DFT results

compound & case & method & remark & squared amplitude of the normalised mass-weighted eigenvector on one O atom at a distance of 1.68 Å from the defect Si & proportion of the vibrational mode's kinetic energy localised on the nitrogen of the defect & proportion of the vibrational mode's kinetic energy localised on the silicon of the defect & squared amplitude of the normalised mass-weighted eigenvector on one O atom at a distance of 1.66 Å from the defect Si \\
\hline
monoclinic hafnium dioxide & substitutional N impurity at the O site adjacent to a substitutional Si impurity at the Hf site, charge -1, at a 4-fold site of O, C1 symmetry, local vibrational mode: the 2nd highest of 2 & r2SCAN & may lie within the host's longitudinal optical band & 0.45 & 0.30 & 0.10 & 0.08 \\